baddeleyite (zirconia), Y replacing Zr, net spin 2 μB at charge +1 and 1 μB at charge 0, in a metastable form at charge +1 / HISS (remark: the same atoms are lower as another defect; from an extrapolated curve; such values missed their lab check) / relaxation energy (charge +1, from the geometry of charge 0) 1.27 eV / Huang Rhys factor (charge +1, from the geometry of charge 0) 32
beta-Si3N4 (P63/m), P on Si's site next to interstitial O, net spin 1 μB at charge -2 and 0 μB at charge -3, in a metastable form at charge -3 / HISS (remark: one charge is never the lowest (negative U); such values missed their lab check) / relaxation energy (charge -2, from the geometry of charge -3) 2.08 eV / relaxation energy (charge -3, from the geometry of charge -2) 2.27 eV
silicon, In–O complex (In_Si–Oᵢ), net spin 1 μB at charge 0 and 0 μB at charge -1 / DFT-r2SCAN (remark: the pair isn't bound at some charges; such values missed their lab check) / relaxation energy (charge -1, from the geometry of charge 0) 0.30 eV
4H-silicon carbide (P6₃mc), Sc replacing Si complexed with vanadium replacing Si, on the quasi-cubic site of Si and the quasi-cubic site of Si, net spin 1 μB at charge +1 and 0 μB at charge 0, in a metastable form at charge 0 / DFT-HSE06 (remark: such values missed their lab check) / relaxation energy (charge +1, from the geometry of charge 0) 0.34 eV / Huang Rhys factor (charge +1, from the geometry of charge 0) 6.0 / effective phonon energy (charge +1, along the +1/0 configuration coordinate) 48 meV / relaxation energy (charge 0, from the geometry of charge +1) 0.45 eV / Huang Rhys factor (charge 0, from the geometry of charge +1) 7.7 / effective phonon energy (charge 0, along the +1/0 configuration coordinate) 52 meV
IGZO (P2/m), W–vacancy complex (W_In–v_Ga), with its cations ordered, on the In site with 6 O neighbours at a mean 2.19 Å, net spin 0 μB at charge 0 and 1 μB at charge -1, in a metastable form at charge 0 / DFT-HSE06 (remark: the same atoms are lower as another defect; such values missed their lab check) / relaxation energy (charge 0, from the geometry of charge -1) 1.10 eV / Huang Rhys factor (charge 0, from the geometry of charge -1) 45 / effective phonon energy (charge 0, along the 0/-1 configuration coordinate) 20 meV / effective phonon energy (charge -1, along the 0/-1 configuration coordinate) 20 meV / emission width at 0 K (hole capture at charge -1) 0.41 eV
HfZrO4 (Pc), Au on Hf's site, net spin 1 μB at charge 0 and 0 μB at charge -1 / DD-r2SCAN (remark: such values missed their lab check) / relaxation energy (charge 0, from the geometry of charge -1) 1.15 eV / Huang Rhys factor (charge 0, from the geometry of charge -1) 32 / effective phonon energy (charge 0, along the 0/-1 configuration coordinate) 31 meV / relaxation energy (charge -1, from the geometry of charge 0) 1.19 eV / Huang Rhys factor (charge -1, from the geometry of charge 0) 39 / effective phonon energy (charge -1, along the 0/-1 configuration coordinate) 25 meV